Calculated properties

Formula & Symmetry & Case & Method & Remark & ¹⁷⁷Hf A-tensor eigenvalue of smallest magnitude [MHz] & Intermediate-magnitude principal value of the ¹⁷⁷Hf hyperfine tensor [MHz] & Principal component of A(¹⁷⁷Hf) with the largest absolute value [MHz] \\
\hline
monoclinic HfO2 & P21/c & Sc on Hf's site next to a vacancy of O, charge +2, spin 1/2, on the O site with 3 Hf at a mean 2.08 Å, about C1 symmetry, nucleus: Hf with 7 O at 2.04 to 2.31 Å, 2.31 Å from the atom with the most spin & DFT-HSE06 & the isotropic part lacks core polarization & -14.5 & -15.4 & -16.3 \\